First-principles data

cubic NaF(100) covered by cubic HfC(100), lattice match 2; r²SCAN+rVV10; minimum distance across the interface d_min: 2.59 Å; interface dipole Δ: 1.56 eV
rhombohedral Sb2Te3(0001)/chalcopyrite AgGaTe2(110) interface, lattice match 2; r²SCAN+rVV10 with HSE06 band edges; valence band discontinuity ΔE_v (positive if higher in Sb2Te3): 0.467 eV; conduction band discontinuity ΔE_c (positive if higher in Sb2Te3): -0.380 eV
monolayer ZrSe2 on ZrN(100); r²SCAN+rVV10; unrelaxed interfacial cleavage energy: 1.69 J/m²; sheet-to-surface distance: 2.78 Å; work function Φ of the contact: 2.20 eV; VL shift on addition of the two-dimensional layer: 2.76 eV
PdS2/WTeS vdW heterojunction; r²SCAN+rVV10 with HSE06 band edges (remark: this method failed a lab check: barrier for holes); valence band discontinuity ΔE_v (positive if higher in WTeS): 0.186 eV